crystal  system  functional  remark  Bader charge of C (ground state) [e]  Bader charge of C (with the core hole, counting its charge) [e]  adsorbate's gain of Bader electrons with the core hole (which overstates the charge transfer)  range of the initial-state C 1s shifts over the like atoms (highest less lowest) [eV]
amorphous SiO$_{2}$ with a surface OH density of 4.1 nm⁻²  C atom (in a molecule with no bond to the surface; bonded to 3 H and C; one of 2 alike) of intact adsorbed acetone, surface coverage 0.69 nm⁻²  r2SCAN on r2SCAN+rVV10 geometries  one small patch, and a learned potential made the glass; the surface is metastable, as it has a lower form; at best metastable, as a reacted form is lower  -0.03  -1.13  0.07  0.10